Q: What does DFT-r2SCAN give for Li4CaYb2As2P2 in Immm?
A: The occupation n_5d per Yb atom is 1.9, the occupation n_4f per Yb atom is 13.8, the DOS-weighted average of E − EF over occupied Yb 4f states is -0.48 eV, the occupation n_4s per As atom is 1.5, the DOS-weighted average of E − EF over occupied As 4s states is -10.68 eV and the occupation n_4p per As atom is 4.5.

Q: What does DFT-r2SCAN give for Ce3Y5N8 in R-3m, No. 166?
A: The occupation n_2p per N atom is 4.1 and the DOS-weighted average of E − EF over occupied N 2p states is -3.02 eV.

Task: estimate the DFT-r2SCAN result for Cu3Mo2O9 in P-1, No. 2.
Answer: second-order elastic constant C45 -13.0 GPa, second-order elastic constant C46 3.1 GPa and second-order elastic constant C56 -0.2 GPa

Task: estimate the DFT-r2SCAN result for MnIr3Al2 in P-3m1.
Answer: shear modulus 130 GPa, Young's modulus of elasticity 331 GPa, Poisson's ratio 0.27, calculated density 13.9 g/cm3, bulk modulus (K) 241 GPa and universal anisotropy factor AU 0.17